First-principles data

| crystal | symmetry | theory | result |
|---|---|---|---|
| Zn3NiY4 | P4/mmm | r2SCAN | elastic modulus c11 113 GPa; elastic modulus c12 48.0 GPa; elastic modulus c13 51.2 GPa; elastic modulus c33 103 GPa; elastic modulus c44 38.3 GPa; elastic modulus c66 43.9 GPa |
| Co(HSeO3)2·2H2O | P2_1/c | r2SCAN+U+rVV10 | in-plane hole mass 16 m0; valence-band density-of-states effective mass 6.8 m0; VB effective density of states at room temperature 4.5e+20 per cm³; splitting between the top valence band and the next same-spin band 0.00 eV; absolute VBM↑–VBM↓ separation 0.22 eV |